DFT results

1. bare CoSi2(111), ending in a Si-Co-Si trilayer, (dimethylamino)trimethylsilane adsorbed, 1.10 nm² cell: transition-state theory on optB88-vdW//r2SCAN+rVV10 (remark: not checked against measurements) activation energy for molecular desorption from the Arrhenius equation at 250 °C 0.84 eV, log10 of the rate coefficient for molecular desorption in s⁻¹ at 150 °C 9.0, log10 of the rate coefficient for molecular desorption in s⁻¹ at 250 °C 10.9, log10 of the rate coefficient for molecular desorption in s⁻¹ at 350 °C 12.2, log10 of the rate coefficient for molecular desorption in s⁻¹ at 450 °C 13.1
2. amorphous In-Ga-Zn oxide (In:Ga:Zn = 4:1:1), O atom (bonded to 4 In; to 3 In without the defect; 2.47 Å from the defect) at an O vacancy holding two H (charge 0; as two H on metals; the missing O was bonded to 4 In; nearest metals In at 2.2 Å, In at 2.2 Å, In at 2.2 Å, In at 2.3 Å and In at 3.7 Å): LAK on r2SCAN geometries (remark: such values missed their lab check; a learned potential made the glass; includes a lasting rearrangement of the glass) ¹⁷O C_Q 2.47 MHz
3. Si₃Ge:B (P-4m2, [B] = 7.5×10²⁰ cm⁻³, 6.25% of Ge sites), chemically ordered alloy, periodic neutral impurities, r2SCAN lattice of the undoped host, spin-orbit coupling neglected: DFT-r2SCAN (remark: not checked against measurements) relative band velocity at E_F (doped/undoped, with the dopant-array band-folding correction) 0.99, retained spectral weight (unfolded band, Fermi surface) 98 %, fraction of the band's weight on boron at the Fermi surface 1.9 %, projected weight of the undoped band on the atom to be replaced, at the Fermi surface 2.1 %
4. gas-phase reaction PMe2 → PMe + Me: r2SCAN-D4//PBE0-D3(BJ) bond dissociation enthalpy, ΔH_298 269.3 kJ/mol
5. a-SiO₂ (4.1 OH/nm²), MoO2Cl2 adsorbed on a full inhibitor layer of butyl(dimethylamino)dimethylsilane (bound by SiMe2(nBu)(NMe2) + H* → SiC6H15* + C2H7N; 2.1 per nm²), 1.45 nm² supercell: transition-state theory on HSE06-D3(BJ)//r2SCAN+rVV10 (remark: not checked against measurements; one patch of a glass that a learned potential made; the slab has a lower form; with estimated vibrations) log10 of the rate coefficient for molecular desorption in s⁻¹ at 250 °C 11.2, log10 of the rate coefficient for molecular desorption in s⁻¹ at 400 °C 12.4, log10 of the rate coefficient for molecular desorption in s⁻¹ at 550 °C 13.1
6. threefold-coordinated Si atom bonded to two Si and one O, close to the interface of Al₂O₃/SiO₂ on Si(001), interface 1 (SiO₂ on the upper Si(001) face), 0.6 Å into the Si: DFT-HSE06 (remark: one site in one model; this method failed its lab check) Hubbard U of the defect level, U_eff, with q = 0 as the middle charge state 0.93 eV
7. N at the Σ13 (431)[-111] symmetric tilt grain boundary in bcc Mo, interstitial, 3.95 solute atoms per nm²: DFT-r2SCAN minimum N-Mo distance 2.10 angstrom, Bader charge on the nitrogen solute -1.48 e, segregation-induced normal expansion of the grain boundary, relative to the undecorated boundary 0.11 angstrom
8. H₂/h-BN (freestanding monolayer), 0.74 intact molecules per nm²: r2SCAN+rVV10 surface preparation energy (distortion to the adsorption geometry) 0.00 eV, adsorbate strain energy (distortion/interaction analysis) 0.00 eV, ΔE_int of the deformed adsorbate and slab -0.04 eV, non-local van der Waals contribution to the adsorption energy -0.03 eV, zero-point vibrational energy difference upon adsorption 0.02 eV, top harmonic vibrational wavenumber of the adsorbate 4404 cm⁻¹
9. Mo(NH₂)Cl* → Mo(NH₂)* + Cl* on the Mo/N-terminated β-Mo₂N(001) surface: harmonic transition-state theory on RPBE//rev-vdW-DF2 (remark: the program warned about an electronic state) log10 of the rate constant of the forward reaction in s⁻¹ at 200 °C 4.1, log10 of the rate constant of the forward reaction in s⁻¹ at 300 °C 5.7, log10 of the rate constant of the forward reaction in s⁻¹ at 400 °C 6.8
10. a free-standing (101) film of 6 cation layers cut from tetragonal (P42/nmc) HfO2, indexed on a 3.6 × 3.6 × 5.2 Å cell, bare, doped with 2 In for Hf and 1 O vacancy per 45 Å² cell, dopants in the outermost cation layer: r2SCAN on r2SCAN+rVV10 geometries (remark: the same calculation in r2SCAN+rVV10 missed its lab check; includes the doped film's leaving its phase; the doped film is only metastable with the dopants in the middle) segregation energy from the film's middle (negative if favorable) -1.547 eV per In
11. gas-phase DEA reaction RuHF + e⁻ → RuF + H⁻: B2GP-PLYP-D3(BJ)//ωB97X-D3(BJ) (remark: not checked against measurements; a ground state's spin is unsure) thermochemical onset at 0 K 2.12 eV
12. low-density a-InGaZnO₄ (ρ = 4.75 g/cm³), In atom (bonded to 6 O at 2.12 to 2.41 Å), defect-free, melt-quenched sample 5: LAK on r2SCAN geometries (remark: such values missed their lab check, which had only other elements; a learned potential made the glass) quadrupole coupling constant C_Q of ¹¹⁵In 134 MHz
13. elemental silicon, N(Si)–Sn(Si), lowest formation energy configuration for each q: DFT-HSE06 formation energy change ΔE_form at the VBM for defect charge +1 and a -1.5% hydrostatic change in cell volume -129 meV, formation energy change ΔE_form at the VBM for defect charge +1 and a +1.5% hydrostatic change in cell volume 122 meV, change in defect formation energy at -2% biaxial strain in the (001) plane, most favorable orientation, charge state +1, Fermi level at the VBM -138 meV, change in defect formation energy at +2% biaxial strain in the (001) plane, most favorable orientation, charge state +1, Fermi level at the VBM 357 meV, strain-induced shift in formation energy for the lowest-energy defect orientation, uniaxial stress along [110], -1% strain, q = +1, E_F = E_VBM 14 meV, strain-induced shift in formation energy for the lowest-energy defect orientation, uniaxial stress along [110], +1% strain, q = +1, E_F = E_VBM 77 meV
14. wolfram: TASK (remark: not checked against measurements) total Fermi surface area, summed over both spins 33.5 Å⁻², average Fermi velocity 10.8 ×10⁵ m/s, DOS at E_F 0.341 states/(eV atom)
15. polar orthorhombic HfO₂ containing Si on 6.25% of cation sites and uncompensated V_O on 3.12% of O sites, fully relaxed, one Hf₃₀Si₂O₆₂ special quasirandom structure (SQS), single-domain, x_1 along the long axis and x_3 along P, with P referenced to fluorite: DFT (LDA) (remark: not checked against measurements) C11 391 GPa, C22 405 GPa, C33 374 GPa, C23 147 GPa, C13 131 GPa, C12 169 GPa
16. hydroxylated m-HfO₂(1̄11) [2.3 terminal + 2.3 bridging OH nm⁻², 0.8 OH nm⁻² → F], reaction OH(surface) + 1/2 F2(g) → F(surface) + 1/2 O2(g) + 1/2 H2(g), 1.31 nm² surface cell: HSE06//r2SCAN+rVV10 (remark: not checked against measurements) mean ΔE_rxn from zero up to this coverage -0.91 eV
17. H₂S/H:4H-SiC(0001), with each top-layer Si bonded to a single H, 1.02 intact molecules per nm²: r2SCAN+rVV10 smallest interatomic distance between non-bonded adsorbate S and surface H atoms 3.30 angstrom, largest S-H bond length change, adsorbed minus free molecule 0.001 angstrom
18. Al(acac)(CH₃)(ads) on Ru(101̄5), acac: acetylacetonate: rev-vdW-DF2 (remark: some starts fell apart, so it may be short-lived) d(Al_ads–Ru_surf), shortest 2.54 angstrom, d(C_ads–Ru_surf), shortest 2.23 angstrom, d(O_ads–Ru_surf), shortest 2.15 angstrom, aluminum–carbon bond length in the adsorbate 2.02 angstrom, r_max(C–C), adsorbate-internal bonds 1.51 angstrom, aluminum–oxygen bond length in the adsorbate 1.85 angstrom
19. reaction Ta((CH3)3CN)(N(CH3)2)2(NH2)* + H* → Ta((CH3)3CN)(N(CH3)2)(NH2)* + HN(CH3)2* on N-terminated ε-TaN(10-11): RPBE//rev-vdW-DF2 (remark: this method puts whole depositions too far uphill) reaction energy for separately adsorbed reactants and products -1.42 eV
20. alpha-Al2O3 (R-3c), Ta on Al's site, charge +2: r2SCAN + T-matrix (remark: not checked against measurements; the defect's scattering is probably a little low; a weak resonance can come from the cell's size) phonon-scattering resonance frequency f_res 3.4 THz
21. amorphous multicomponent oxide with In, Ga and Zn cations in a mole ratio of 3:1:1, In atom (bonded to 6 O; 3.09 Å from the defect) at interstitial H (charge -1; as a hydroxyl; nearest metals Zn at 2.3 Å, Zn at 2.5 Å, In at 2.5 Å, In at 2.8 Å and Ga at 3.0 Å): DFT-r2SCAN (remark: such values missed their lab check, which had only other elements; a learned potential made the glass; metals trap two of the electrons, and in HSE06 such forms are almost never as stable as charge +1; includes a lasting rearrangement of the glass) quadrupole coupling constant C_Q of ¹¹⁵In -185 MHz, asymmetry parameter η of the electric field gradient tensor 0.82
22. zirconium disilicide (Cmcm, No. 63), W(Zr): RPBE (remark: not checked against measurements) relative formation energy of W (most stable site = 0) under extreme Zr-rich conditions, at which a native defect forms at no energy cost 0.88 eV, relative formation energy of W (most stable site = 0) under extreme Si-rich conditions, at which a native defect forms at no energy cost 0.00 eV, ΔE_f relative to the most stable W site (midpoint chemical potentials) 0.00 eV
23. Si0.5Ge0.5(100)-(2×1), with one H on each dimer atom, then modified (H replaced by F: 4.9 per nm²), recoil ejection of SiF3 from the surface, kick along the outward normal to the group SiF3 as a whole, which has 1 Si-Ge bond to the surface and whose Si lies 0.89 Å below the highest atom, 1.22 nm² cell at 0 K, one trajectory after a recoil of 4.057 eV: r2SCAN molecular dynamics surface-normal KE of SiF₃ at 17.8 fs 3.42 eV, surface-normal KE of SiF₃ at 37.3 fs 2.45 eV, surface-normal KE of SiF₃ at 59.8 fs 1.57 eV, surface-normal KE of SiF₃ at 91.3 fs 0.83 eV, surface-normal KE of SiF₃ at 133.3 fs 0.46 eV
24. β-Si₃N₄(0001) with 6.0 × 10^14 cm⁻² NH₂ and 6.0 × 10^14 cm⁻² NH, etch step (*N)2(*NH)Si(NH2) + HF(g) → (*N)(*NH)SiF(NH2) + *NH (HF breaking the Si-N back bond (to *N)), 1.50 nm² surface cell: HSE06-D3(BJ)//r2SCAN+rVV10 (remark: not checked against measurements) ΔE_ads before reaction (negative if bound) -0.72 eV
25. SiO₂ layer on Si(110), Si dangling bond (backed by three Si, a centre of the Pb family) near the interface, 0.9 Å into the Si from interface 1, total charge 0, reaction: Si• + NH3 → Si-NH2 + H: r2SCAN + transition-state theory with a kT/h prefactor (remark: one path at one site in one model; the released atom ends up bonded, not free; an end point may not be fully relaxed; more than one step, with one saddle converged; not checked against measurements) log10(k_rev/s⁻¹) with zero-point energy correction at 125 °C 6.8, log10(k_rev/s⁻¹) with zero-point energy correction at 400 °C 9.5
26. antipolar orthorhombic ZrO₂ (Pbca) with 3.12 cat.% La, 3.12 cat.% Gd and charge-compensating oxygen vacancies (1.56% of O sites), unstressed, disorder represented by a single Zr₃₀LaGdO₆₃ quasirandom cell: DFT-PBEsol (remark: not checked against measurements) short lattice constant of the pseudocubic cell 5.043 angstrom, median of the three pseudocubic lattice parameters 5.107 angstrom, largest pseudocubic lattice parameter 5.268 angstrom
27. amorphous multicomponent oxide with In, Ga and Zn cations in a mole ratio of 4:2:3, Ga atom (bonded to 4 O; 3.19 Å from the defect) at interstitial H (charge -1; as H on metal; nearest metals Zn at 1.7 Å, Zn at 1.8 Å, In at 2.4 Å, In at 3.2 Å and Ga at 3.2 Å): DFT-r2SCAN (remark: such values missed their lab check; a learned potential made the glass; usually not the lowest form at this charge; includes a lasting rearrangement of the glass) ⁷¹Ga quadrupole coupling constant (C_Q) -12.3 MHz, asymmetry parameter η of the electric field gradient tensor 0.72
28. NaCl-type Al₀.₈₃Sc₀.₁₇N with In substituting 2.08% of the cations, unstressed, disorder represented by a single Al₃₉Sc₈InN₄₈ quasirandom cell: DFT-r2SCAN (remark: the same calculation in r2SCAN+rVV10 missed its lab check) energy above the wurtzite phase 272.1 meV per formula unit
29. gas-phase dissociation InMe(vinyl)⁺ → InMe + C2H3⁺: ωB97M-V//ωB97X-D3(BJ) (remark: not checked against measurements) E_diss at 0 K 4.02 eV
30. the reactant complex of the gas-phase ligand exchange TaBr5 + AlCl3 → TaBr4Cl + AlBrCl2, singlet: PW6B95-D3(BJ)//ωB97X-D3(BJ) (remark: not checked against measurements) enthalpy relative to the separated reactants at 298 K -59.8 kJ/mol
31. fluorinated rutile SnO2(110), with 9.3 F per nm², reaction Sn(acac)3* + F* + Sn(acac)2(g) → Sn(acac)4* + SnF(acac)(g) at a top Sn atom (originally bonded to 5 O and 1 F), 1.29 nm² cell: RPBE//r2SCAN+rVV10 (remark: not checked against measurements; a state may be metastable; crowded by its periodic images; sensitive to the slab's thickness) reaction energy for uptake of the ligand -0.51 eV
32. reaction of HF₂⁻ with the SiGe oxide model cluster Ge(OH)₃-OSi(OH)₃ in water that breaks the Ge–O bond, 3 additional explicit waters, etchant concentration 1 mol/L, associative mechanism, alternative to the lowest-energy path located: r2SCAN-D4/SMD//B3LYP-D4 (remark: this method missed its lab check; the vibrations don't confirm a saddle) activation free energy at 25 °C (largest rise from the reactants or any earlier minimum) 34.6 kJ/mol